Crystal  System  Method  Remark  Principal ¹¹B hyperfine coupling constant of smallest magnitude [MHz]  Principal ¹¹B hyperfine coupling constant with the second-largest absolute value [MHz]  ¹¹B hyperfine tensor eigenvalue of largest magnitude [MHz]  Core polarisation term of the ¹¹B isotropic HFCC [MHz]
c-boron nitride  C–vacancy complex (C_N–V_N), charge -1, spin 1/2, about Cs symmetry, nucleus: B with 4 N at 1.55 to 1.57 Å, 4.5 Å from the atom with the most spin  hybrid DFT (HSE06)  in a test radical the isotropic part was over 25% off the all-electron value  6.67  6.75  9.26  0.04